Calculations on RbYZnO3 (R3m) with HSE yield a total magnetic moment per atom of 0.0 Bohr magnetons per atom.